| crystal | symmetry | case | method | remark | ω_max(Γ) [cm⁻¹] |
|---|---|---|---|---|---|
| SrAgBi | P63mc | on the lattice of CaAgBi | GAM | doubtful: it relaxed to a cell whose proportions differ from the given one's by over 8%; without LO-TO splitting | 151 |
| SnGe2SiO8 | C2/m | - | DFT-r2SCAN | without LO-TO splitting | 850 |